Computed values

According to HSE06, Nb_Al in α-aluminum oxide (R-3c, No. 167) (-1 charge state with 3 unpaired e⁻) has an on-site IFC of Nb (softest axis) of 25.8 eV/Å², an intermediate principal value of the onsite force-constant tensor Φii of the niobium atom of 31.4 eV/Å² and an on-site IFC of Nb (stiffest axis) of 31.4 eV/Å². At the PBEsol level, Nb_C in zinc-blende silicon carbide (q = +3, Nb displaced from the lattice site on relaxation, similar to a vacancy–interstitial complex) shows an on-site IFC of Nb (softest axis) of 24.0 eV/Å², an intermediate principal value of the onsite force-constant tensor Φii of the niobium atom of 36.0 eV/Å² and an on-site IFC of Nb (stiffest axis) of 36.0 eV/Å².